Bi2Pd4Hf3Sb2 (I-42m); r2SCAN meta-GGA; mean Hf Bader volume: 15.4 Å³; mean Pd Bader volume: 23.0 Å³; mean Bi Bader volume: 31.9 Å³; mean Sb Bader volume: 27.6 Å³